Simulation summary

formula, symmetry, system, functional, remark, result
NbC, Fm-3m, "gold diffusion via vacancies, on C's site, paired with a vacancy of C", r²SCAN, not checked against measurements, solute-vacancy binding energy (positive if they attract) 0.00 eV
aqueous Si-Ge scission with OH⁻ as the etching species (SiF3-Ge(SiH3)3 cluster for SiGe), -, "3 further explicit waters, etchant at 1 mol/L, associative path", ωB97M-V/SMD//B3LYP-D4, "this method missed its lab check; rough, as its top isn't a saddle; ωB97M-V's barriers for Ge and SiGe are far above those from measured etch rates", "Gibbs energy barrier at 25 °C (largest rise from the reactants or any minimum reached first) 33.6 kJ/mol; log10 of the Eyring rate per bond in s⁻¹ (25 °C, 1 mol/L of etchant) 6.9; log10 of the second-order Eyring rate constant per bond in L mol⁻¹ s⁻¹ (25 °C, dilute limit) 6.9"
gaseous TaCl5(py), -, name: pentachloro(pyridine)tantalum, G0W0@ωB97X-D3(BJ)//ωB97X-D3(BJ), not checked against measurements, "binding energy of occupied level 1 (counted from the highest, with levels of like energy grouped) 10.5 eV; binding energy of occupied level 2 (counted from the highest, with levels of like energy grouped) 10.5 eV; binding energy of occupied level 3 (counted from the highest, with levels of like energy grouped) 11.1 eV; binding energy of occupied level 4 (counted from the highest, with levels of like energy grouped) 11.3 eV; binding energy of occupied level 5 (counted from the highest, with levels of like energy grouped) 11.4 eV; binding energy of occupied level 6 (counted from the highest, with levels of like energy grouped) 11.6 eV"
the reaction Co(tmeda)Cl2* → Co(CH3N(CH3)CH2CHN(CH3)CH3)Cl2* + H* on Si-terminated CoSi2(111) precovered with 8.1 H per nm², -, "1.49 nm² cell, tmeda: tetramethylethylenediamine", harmonic transition-state theory on rev-vdW-DF2, "this method missed its lab check on clean surfaces' barriers; an adsorbed state may be short-lived; it may split as it lands; the layer has a lower arrangement that the search missed; the barrier may be too low, as DFT didn't follow the whole path; may be too fast, as any rise to the separated fragments isn't counted", log10 of the forward rate constant in s⁻¹ (200 °C) -3.9; log10 of the forward rate constant in s⁻¹ (300 °C) -0.7; log10 of the forward rate constant in s⁻¹ (400 °C) 1.6
sapphire (Al2O3), -, "hafnium–germanium defect pair (HfAl–GeAl), charge -1, spin 1/2, about C3 symmetry, nucleus: O with 2 Al at 1.78 to 1.79 Å and 1 Hf at 2.00 Å, 2.66 Å from the atom with the most spin, mean of 3 alike", DD-PBE0 on HSE06 geometries, -, isotropic ¹⁷O hyperfine coupling a -4.33 MHz; axial ¹⁷O hyperfine coupling b (A∥ = a + 2b) -2.77 MHz; quadrupole coupling eQVzz/h of ¹⁷O -3.61 MHz; net spin on the atom (in its Voronoi cell) 0.022 electrons
4H-SiC, -, "vanadium on the silicon site complexed with beryllium on the silicon site, 4H polytype, charge 0, spin 1/2, on the hexagonal site of Si and the quasi-cubic site of Si, about C1 symmetry, nucleus: Si with 4 C at 1.86 to 1.90 Å, 1.86 Å from the atom with the most spin, the 2nd highest in isotropic coupling's size of 3 such", PBEsol on HSE06 geometries, -, net spin on the atom (in its Voronoi cell) 0.008 electrons
O at the bcc-W Σ17 (530)[001] symmetric tilt grain boundary, -, one solute atom per 0.88 nm², RPBE, only its sign in r2SCAN was checked against measurements, Rice-Wang change in the work of separation per solute atom (negative if embrittling) (solute left where the cleavage finds it) -2.38 eV
polar Pca2₁ phase of ZrO2 with 6.25 cat.% Sn, -, "(001) film at +2% biaxial strain, one quasi-random Zr30Sn2O64 cell, uniform polarization reversal through the tetragonal structure", r2SCAN+rVV10, "not checked against measurements; the tetragonal structure is no minimum here, so the path may pass by others", "energy of the reversed state relative to the start, with the dopants left in place 2.0 meV per formula unit; spontaneous polarization (half the charge switched along c) 41.5 μC/cm²"
Co, Fm-3m, "F-O pair (F off-centre on a vacant Co site and interstitial O), 108-site supercell", PBEsol on rescaled r2SCAN geometries, "not checked against measurements; may include binding to the vacancy beside F; the interaction reaches far, so further shells and periodic images may matter", "binding energy (of the most stable configuration found, positive if they attract) 1.159 eV"
low-cristobalite SiO2(101) with 4.9 single silanol groups per square nanometre, -, "reaction O-VO(OiPr)2* + H → O-VO(OiPr)(OCMe2)* + H2 (hydrogen abstraction by a radical; following O-H* + VO(OiPr)3 → O-VO(OiPr)2* + iPrOH; the grafted V is bonded to one O of the surface), 1.63 nm² cell", RPBE//r2SCAN+rVV10, not checked against measurements, "activation barrier (from the adsorbed state) -0.01 eV; transition-state energy (relative to the separated reactants) 0.07 eV; reverse barrier (from the adsorbed products) 1.09 eV; overall barrier (largest rise from any state to a later one, desorption included) 0.08 eV"
reaction of Ti(NH2)2I2 with NH3 to form Ti(NH2)3I and HI in the gas phase, -, -, CCSD(T)//ωB97X-D3(BJ), "the same calculation in ωB97M-V missed its lab check on activation energies; the saddle lies below the separated products; its basis overbinds saddles with such heavy atoms, so the barrier is probably too low", "activation enthalpy at 298 K (from separated reactants, singlet path) 50.4 kJ/mol"
V_O in a-In-Ga-Sn-O (In:Ga:Sn = 4:1:1), -, mean over sites, HSE06 (relaxed in HSE06), "a learned potential made the glass; not checked against measurements; the RPA puts such levels lower in energy; leaves out sites that trap nothing, so probably too deep for the whole film; some of its traps are shallow in r2SCAN, and may ionise in a larger cell", "transition level below conduction band (+2/0) -0.49 eV; transition level below conduction band (+2/0, after any downhill hop at each charge) -0.74 eV; transition level below conduction band (+2/0, with both charges kept at one site) -0.24 eV"
hydroxylated (0001) surface of wurtzite ZnO with 5.6 bridging OH groups per nm², -, "Cl atom (bonded to 2 Zn of the surface) of reacted Cl2 (split into Cl (on Zn) and Cl (on O and Zn)), coverage 0.92 per nm²", r2SCAN ΔSCF on r2SCAN+rVV10 geometries, "its lab check passed, but had no case like this; the slab has an unscreened polarization field; the slab's own field lowers the top's lines by roughly 0.2 eV against the substrate's; other products may be lower", "core-level Cl 2p3/2 binding energy (from the vacuum level of the adsorbate-free surface, calibrated to one measured line) 201.45 eV"
"amorphous multicomponent oxide with In, Ga and Zn cations in a mole ratio of 3:1:2", -, "In atom (bonded to 6 O; 2.79 Å from the defect) at an O vacancy with one H 3.3 Å away (charge -1; as H on metal; the missing O was bonded to 3 In and 1 Zn; the metals nearest to the vacant site are In at 1.7 Å, In at 2.1 Å, In at 2.5 Å, In at 2.7 Å and Zn at 3.7 Å)", r²SCAN, "such values missed their lab check, which had only other elements; a learned potential made the glass; it may ionize in a larger cell; metals trap two of the electrons, and in HSE06 such forms are almost never as stable as charge +1", quadrupole coupling C_Q of ¹¹⁵In -175 MHz; field-gradient asymmetry η 0.53
monoclinic HfO2, -, "strontium–barium defect pair (SrHf–BaHf), in its lowest form at each charge", HSE, the pair may not be bound; not checked against measurements, "lowest principal value of the elastic dipole (positive if it expands the crystal) (charge -4, Fermi level at the valence band top) 13.4 eV; middle principal value of the elastic dipole (positive if it expands the crystal) (charge -4, Fermi level at the valence band top) 41.9 eV; highest principal value of the elastic dipole (positive if it expands the crystal) (charge -4, Fermi level at the valence band top) 45.6 eV"
cubic Y2O3, -, "vacancy–germanium defect pair (VO–GeY), charge -2, spin 1/2, on the Y site with 6 O at a mean 2.28 Å, about C1 symmetry, nucleus: O with 3 Y at 2.15 to 2.23 Å, 3.29 Å from the atom with the most spin", PBEsol on HSE06 geometries, -, isotropic ¹⁷O hyperfine coupling a -14.7 MHz; axial ¹⁷O hyperfine coupling b (A∥ = a + 2b) -3.95 MHz; quadrupole coupling eQVzz/h of ¹⁷O -0.74 MHz; net spin on the atom (in its Voronoi cell) 0.039 electrons
bare AlAs(110), -, "reaction InCH3(g) → InCH3* (adsorption of a growth species), 1.36 nm² cell", r2SCAN+rVV10, -, "change in the cell's outward dipole (with the molecule adsorbed, from the slab before adsorption) 0.21 e Å"
amorphous indium zinc oxide with an atomic In:Zn ratio of 1:1, -, "In atom (bonded to 5 O; 3.80 Å from the defect) at an O vacancy (charge +2; the missing O was bonded to 1 In and 3 Zn; nearest metals In at 1.9 Å, Zn at 2.2 Å, Zn at 2.6 Å, Zn at 3.0 Å and Zn at 3.3 Å)", r²SCAN, "not checked against measurements; a learned potential made the glass; includes a lasting rearrangement of the glass; without the cell's charged background, about 0.2 eV higher per unit of positive charge; with the core hole its sign may differ", initial-state In 1s binding-energy shift (relative to its element's mean in the defect-free film) 0.07 eV; initial-state In 1s binding-energy shift (relative to the same atom without the defect) 0.09 eV
dimerized Si0.5Ge0.5(100)-(2×1) with all dimer atoms singly capped by hydrogen, -, "etch step (*Ge)GeH3 + *Ge-H → *Ge + *Ge + GeH4(g) (GeH4 leaving, with a neighbour's H; once the site has reacted with 2 H2), 1.22 nm² cell", r2SCAN+rVV10, one random arrangement of the alloy, "change in the cell's outward dipole (at the transition state, from the surface before the step) 0.03 e Å; Hirshfeld charge of the reacting H atom (at the transition state) -0.07 e"
Si-H bond cleavage of cluster SiH(GeH3)2-H (SiGe model) by H2O(aq) helped by NH3, -, "3 further explicit waters, etchant at 1 mol/L, associative path", ωB97M-V/SMD//B3LYP-D4, this method missed its lab check, "Gibbs energy of the reactant complex relative to the separated reactants (25 °C) 28.9 kJ/mol; Gibbs energy of the first transition state relative to the separated reactants (Si-O forms and H transfer, 25 °C) 80.7 kJ/mol; Gibbs energy of the first intermediate relative to the separated reactants (adduct, 25 °C) 63.5 kJ/mol; Gibbs energy of the second intermediate relative to the separated reactants (with the bond broken and a new group on the center, 25 °C) 102.7 kJ/mol; Gibbs energy of the product complex relative to the separated reactants (25 °C) -27.8 kJ/mol"
amorphous Ga-Zn oxide (Ga:Zn = 1:2), -, "Zn atom (bonded to 3 O at 1.89 to 1.96 Å), defect-free, quenched sample 6", r2SCAN with semicore states, such values missed their lab check; a learned potential made the glass, quadrupole coupling C_Q of ⁶⁷Zn 50.3 MHz
H interstitial in an amorphous In-Y mixed oxide (In:Y = 5:1 by moles of metal), -, "charge -1, as a hydroxyl whose O is bonded to Y at 2.30 Å, In at 2.32 Å, Y at 2.48 Å, with the next O 2.09 Å from H", r²SCAN, a learned potential made the glass; this method's wavenumbers just missed their lab check, harmonic O-H stretch wavenumber 3675 cm-1; O-H bond length 0.968 Å; Bader charge of H 0.55 e
amorphous gallium zinc oxide with an atomic Ga:Zn ratio of 5:1, -, "O atom (bonded to 3 Ga; 2.34 Å from the defect) at an O vacancy (charge +2; the missing O was bonded to 3 Ga; nearest metals Ga at 2.2 Å, Ga at 2.4 Å, Ga at 2.5 Å, Ga at 2.5 Å and Ga at 2.8 Å)", LAK on r2SCAN geometries, such values missed their lab check; a learned potential made the glass; includes a lasting rearrangement of the glass, quadrupole coupling C_Q of ¹⁷O 5.99 MHz
amorphous Si3N4 with 4.3 NH2 and 4.3 NH per nm², -, "etch step (*N)3Si(OH) + H2O(g) → (*N)2Si(OH)2 + *NH (H2O breaking the Si-N back bond, with a neighbouring group of the surface as the proton's relay), at the Si that starts bonded to O at 1.65, N at 1.73, N at 1.78 and N at 1.79 Å, whose 1.73 Å bond breaks, 1.16 nm² cell", transition-state theory on r2SCAN+rVV10, "this method missed its lab check on barriers; a lower path may exist; its edge-sharing tetrahedra may be unusually reactive; one patch of a glass that a learned potential made; one site of one small amorphous model; the surface is metastable, as it has a lower form", "log10 of the rate of crossing the barrier in s⁻¹ (from the gas at 1 Torr, per free site, 250 °C) -11.3; log10 of the rate of crossing the barrier in s⁻¹ (from the gas at 1 Torr, per free site, 600 °C) -6.5; log10 of the rate constant of crossing the barrier in s⁻¹ (from the adsorbed state, 25 °C) -22.1; log10 of the rate constant of crossing the barrier in s⁻¹ (from the adsorbed state, 250 °C) -7.5; log10 of the rate constant of crossing the barrier in s⁻¹ (from the adsorbed state, 600 °C) 0.2"
Nb3B4, Immm, "(010) top surface, current in that plane and perpendicular to [100], single crystal with fully diffuse surfaces", r2SCAN + a Boltzmann size-effect model, not checked against measurements; its bulk resistivity comes from a calculation that missed its lab check, thin-film resistivity at 295 K (5 nm thick) 23.6 μΩ cm; thin-film resistivity at 295 K (10 nm thick) 17.6 μΩ cm; thin-film resistivity at 295 K (20 nm thick) 14.3 μΩ cm
Ru(0001) with a quarter monolayer of atomic oxygen adsorbed at hcp hollows in a (2×2) arrangement, -, "surface O atom (bonded to 2 Ru, and to C of the adsorbate; 0.4 Å above the adsorbate-free surface's top heavy atom) beside intact adsorbed CpH, coverage 0.99 per nm²", RPBE ΔSCF on r2SCAN+rVV10 geometries, "its lab check passed, but had no case like this; a bond of the surface opens", "core-level O 1s binding energy (from the Fermi level, calibrated to one measured line) 530.70 eV"
"clean Si(001)-2×1, strained by −3.0% in its plane", -, "neutral Sb atom on Si's site, 2.22 nm² cell", rev-vdW-DF2//r2SCAN+rVV10, r2SCAN+rVV10 missed its lab check; may include the trapping of the dopant's carrier, segregation energy from the ninth atomic layer to the sixth atomic layer (negative if favourable) -0.11 eV
NH on the Al-terminated (100) surface of NiAl, -, -, r2SCAN+rVV10//rev-vdW-DF2, the same calculation in rev-vdW-DF2 missed its lab check, formation energy (against NH3(g) and H2(g)) -0.86 eV
Si3H8* + F* ⟶ SiH3SiH2SiH2* + HF* over the Si-terminated tetragonal-phase WSi2(112) slab precovered with 14.5 F atoms per nm², -, 1.24 nm² cell, rev-vdW-DF2, "not checked against measurements; the surface itself rearranges; the layer rearranges into a lower form than its reference; the layer rearranges into a higher form than its reference, and a lower one may exist; the layer has a lower arrangement that the search missed; may include a further rebuilding of the surface", reaction energy (each species adsorbed separately) 0.10 eV
gaseous TiI2, -, name: titanium diiodide, binary-encounter-Bethe (BEB) theory on G0W0 levels//ωB97X-D3(BJ), not checked against measurements, "electron-impact ionization rate coefficient (Maxwellian electrons, kT = 2 eV) 9.2e-16 m³/s; electron-impact ionization rate coefficient (Maxwellian electrons, kT = 3 eV) 6.4e-15 m³/s; electron-impact ionization rate coefficient (Maxwellian electrons, kT = 5 eV) 3.5e-14 m³/s; electron-impact ionization rate coefficient (Maxwellian electrons, kT = 10 eV) 1.4e-13 m³/s"
gaseous ZrEtCl2, -, name: dichloro(ethyl)zirconium, binary-encounter-Bethe (BEB) theory on G0W0 levels//ωB97X-D3(BJ), not checked against measurements, total electron-impact ionization cross section at 8 eV 0.172 Å²; total electron-impact ionization cross section at 10 eV 0.554 Å²; total electron-impact ionization cross section at 12 eV 1.19 Å²; total electron-impact ionization cross section at 15 eV 3.72 Å²; total electron-impact ionization cross section at 20 eV 8.01 Å²; total electron-impact ionization cross section at 30 eV 13.5 Å²
"bare θ-TaN(0001), ending in Ta", -, "ordered monolayer of the phosphonic acid C6H7O3P (R-PO(OH)2 → RPO3H* + ½ H2, R = phenyl), 4.48 molecules per nm², 2 per cell", rev-vdW-DF2, "this kind of calculation missed its lab check; such changes were mostly too negative; a packing with broken molecules is lower, so the layer may not last", change in work function on coating -3.25 eV